{"formula": "Zn3ScAlO6", "sg": "#160", "xc": "r²SCAN, static, by perturbation theory", "zero-frequency NLO coefficient d for co-polarized fields, maximized over direction [pm/V]": 1.16, "static powder SHG coefficient [pm/V]": 0.93}